Calculated properties

monoclinic HfO2, La-Cu pair (La_Hf–Cu_i), charge +2, atom: O with 1 Cu at 1.80 Å, 2 Hf at 2.18 to 2.25 Å and 1 La at 2.46 Å, 1.8 Å from the defect
functional: HSE06 ΔSCF on r2SCAN geometries
remark: such values missed their lab check
O 1s BE shift referenced to the same crystallographic site in the pristine host: 1.21 eV
O 1s core-level binding energy shift relative to the average over O sites in the perfect crystal: 0.95 eV

all-amorphous HfO2-on-Al2O3 stack, Hf atom (bonded to 7 O at 2.02 to 2.36 Å; 1.7 Å from the defect's centre; 0.6 Å into the amorphous HfO2 from the interface) at an O vacancy (charge +2; 0.5 Å into the amorphous HfO2 from the interface) in a stack
functional: HSE
remark: one small model of the interface; includes a wider rearrangement of the stack; atoms move off their sites
IAO partial charge on Hf in the ground state: 1.59 e

intermediate of the gas-phase ligand exchange Co(tmeda)Cl2 + AlH(CH3)2 → CoH(tmeda)Cl + Al(CH3)2Cl, quartet, with both the old and the new bonds; tmeda: tetramethylethylenediamine
functional: PBE0-D3(BJ)//ωB97X-D3(BJ)
remark: not checked against measurements
H_rel (298 K, separated reactants as zero): -120.9 kJ mol⁻¹

clean (111) surface of platinum, C atom (in C4H10AlO; bonded to H, O and 2 C) of the adsorbed product of the step AlMe2(OiPr) → AlMe(OiPr)* + Me*, coverage 0.94 × 10¹⁴ cm⁻²
functional: r2SCAN+rVV10
remark: the program warned about the relaxation's electronic state; the product may have lower forms
interatomic distance between bonded C and H atoms: 1.10 Å
interatomic distance between bonded C and O atoms: 1.44 Å
smallest bonded C–C distance: 1.51 Å
largest bonded C–C distance: 1.52 Å
z coordinate relative to the highest non-hydrogen atom of the slab without adsorbate: 3.0 Å

interstitial hydrogen close to the interface of a HfO2/SiO2 bilayer on (001)-oriented Si0.75Ge0.25 biaxially strained to the Si lattice constant, 0.6 Å into the amorphous SiO2 from interface 4, the lower (001) face of Si0.75Ge0.25 against SiO2, bonded to 2 Si at charge +1, bonded to 1 Si at charge -1
functional: HSE
remark: one site in one model; this method missed its lab check
reorganisation energy released in charge state -1 after vertical charge transition from 0: 0.36 eV
Franck–Condon (vertical) charge transition level, -1 → 0, above the Si0.75Ge0.25 valence band edge: 0.30 eV
reorganisation energy released in charge state 0 after vertical charge transition from -1: 0.28 eV
configuration coordinate displacement ΔQ for the 0/-1 transition: 4.0 amu^½ Å

Si0.5Ge0.5(100)-(2×1), with one H on each dimer atom, after adsorbing 6.5 O per nm², removal of one surface atom as SiH2(g), 1.23 nm² cell
functional: r2SCAN+rVV10
remark: not checked against measurements; a rebuilt layer, which a real surface needn't reach; an upper bound; one random arrangement of the alloy
energy of removal at the most favourable site found, using surface ligands where any are needed: 4.82 eV

otherwise clean Ge(001)-(2×1) surface, reaction SiHCl2* → SiCl2* + H* (decomposition of an adsorbed fragment; the group's H moves to a surface Ge atom that is two bonds from its site, and its Si atom bonds to a surface Ge atom that is two bonds from its site) at the two atoms of one dimer (Ge-SiHCl2 and Ge-H), periodic surface cell, 2.56 nm²
functional: RPBE//r2SCAN+rVV10
remark: not checked against measurements; a state with two lone dangling bonds may have a lower, spin-polarized form
E_rxn: 0.47 eV

rhombohedral LaAlO3 (R-3c, no. 167), F-Mg pair (F_O–Mg_Al), q = 0
functional: r²SCAN
remark: such values missed their lab check, which had only other elements
initial-state La 3d core-level binding energy shift relative to the pristine crystal for an atom 2.8 Å from the defect center: 0.16 eV
initial-state La 3d core-level shift (CLS) in binding energy vs. pristine bulk, mean over 2 atoms 2.9 Å from the defect centre: 0.04 eV
initial-state Al 2p core-level binding energy shift relative to the pristine crystal for an atom 2.9 Å from the defect center: 0.28 eV
initial-state La 3d core-level binding energy shift relative to the pristine crystal for an atom 3.0 Å from the defect center: -0.05 eV
initial-state Al 2p core-level binding energy shift relative to the pristine crystal for an atom 4.8 Å from the defect center: -0.20 eV

otherwise clean Ge(001)-(2×1) surface, reaction Br* + H* → HBr(g) (recombinative desorption) at the two atoms of one dimer (Ge-Br and Sn-H), periodic surface cell, 2.56 nm²
functional: rev-vdW-DF2//r2SCAN+rVV10
remark: not checked against measurements
E_rxn to fully separated products: 1.41 eV
E_rxn, adsorbed final state, no desorption: 1.11 eV
desorption energy of the volatile product: 0.30 eV

protonolysis reaction VCl4 + (CH3)2NNH2 → V(CH3N(CH3)NH)Cl3 + HCl in the gas phase
functional: ωB97M-V//ωB97X-D3(BJ)
Eckart tunneling correction factor for the highest transition state at 100 °C: 1
Eckart tunneling correction factor for the highest transition state at 200 °C: 1
Eckart tunneling correction factor for the highest transition state at 300 °C: 1
Eckart tunneling correction factor for the highest transition state at 400 °C: 1

PtAl2 (Fm-3m, no. 225), S interstitial defect (S_i), most stable site, S replaces Pt and kicks it off its lattice site, S bonded to 8 Al, displaced Pt off-lattice, S referenced to S2 gas
functional: PBEsol on rescaled r2SCAN geometries
remark: not checked against measurements; the lowest interstitial has a host atom off its site, which may take a high barrier to reach; in the undisturbed crystal it would dissolve less, bind to vacancies much more strongly and perhaps move faster
solution energy without ZPE correction: -1.14 eV
ΔE_sol (with r2SCAN ZPE correction): -1.13 eV

surface reaction of adsorbed WBr5 with adsorbed H, giving adsorbed WBr4 and HBr, on Si-terminated tetragonal WSi2(112) carrying 7.2 pre-adsorbed H per nm², cell cross-section 1.24 nm^2
functional: RPBE//rev-vdW-DF2
remark: the barrier may be too high, as the path starts above the reactants' lowest state; the layer rearranges into a higher form than its reference, and a lower one may exist
ΔEa,app (covered − clean), with gas-phase reference states: 2.30 eV

amorphous phase of In-Ga-Zn-O with 3:1:1 cation stoichiometry, Zn atom (bonded to 4 O at 1.88 to 2.13 Å), melt-quench model no. 8, without defects
functional: HSE06 on r2SCAN geometries
remark: such values missed their lab check; a learned potential made the glass; the sign means little, as η is near 1
⁶⁷Zn quadrupolar coupling constant C_Q: 27.4 MHz

TaC (Fm-3m, no. 225), Y diffusion by exchange with a vacancy, on the Ta sublattice, in a pair with one Ta vacancy
functional: RPBE on r2SCAN geometries
remark: the same calculation in r2SCAN missed its lab check
Q at fixed vacancy concentration: 5.24 eV

polar orthorhombic (Pca21) Hf0.5Zr0.5O2 with N on 3.12% of the anion sites and compensating vacancies on 1.56% of the O sites, (111) film with εxx = εyy = +2% in the film plane, one Hf16Zr16O61N2 SQS supercell, homogeneous reversal, former spacer layers carrying the polarization afterwards and former polar layers acting as spacers
functional: r²SCAN
remark: not checked against measurements
energy barrier for polarization reversal: 39.7 meV per formula unit
end-point energy difference of the switching path (final minus initial) at fixed dopant arrangement: 24.6 meV per formula unit
Psp (half the switching charge along c): 42.5 μC cm⁻²

amorphous oxide of In and Zn in the atomic ratio 1:1, O atom (bonded to 2 In and 2 Zn; to 1 In and 3 Zn without the defect; 2.38 Å from the defect) at interstitial H (charge -1; as H on metal; nearest metals Zn at 1.6 Å, In at 2.0 Å, Zn at 2.4 Å, Zn at 2.7 Å and Zn at 3.1 Å)
functional: r²SCAN
remark: not checked against measurements; a learned potential made the glass; usually not the lowest form at this charge; includes a lasting rearrangement of the glass; without the cell's charged background, about 0.2 eV higher per unit of positive charge; with the core hole its sign may differ
O 1s binding energy shift without final-state effects, relative to the O average in the defect-free film: -0.09 eV
defect-induced initial-state shift in the O 1s binding energy of the same atom: -0.43 eV